DFT results

Formula	Case	Functional	Remark	Arrhenius desorption activation energy of the intact molecule at 250 °C [eV]	log10 of the molecular desorption rate constant in s⁻¹ at 150 °C	log10 of the molecular desorption rate constant in s⁻¹ at 250 °C	log10 of the molecular desorption rate constant in s⁻¹ at 350 °C
bare Cu(111)	H2O adsorbed on a full inhibitor layer of butanoic acid (bound by nPrCOOH → C4H7O2* + ½ H2; 6.1 per nm²), 1.48 nm² cell	transition-state theory on rev-vdW-DF2//r²SCAN+rVV10	r2SCAN+rVV10 missed its lab check on layers' densities and losses; includes a rearrangement of the surface; may be too slow, as its settled product isn't used	0.53	10.7	11.9	12.8